First-principles data

PBEsol+DMFT run on SrRu2As2 [I4/mmm] finished: largest screened d-shell local moment in the paramagnetic phase = 0.035 Bohr magnetons, max. d-shell μ_inst = 1.449 Bohr magnetons, quasiparticle mass enhancement 1/Z = 1.107
PBEsol+DMFT run on BaRhAs2 [R-3m] finished: largest screened d-shell local moment in the paramagnetic phase = 0.000 Bohr magnetons, max. d-shell μ_inst = 1.149 Bohr magnetons, quasiparticle mass enhancement 1/Z = 1.024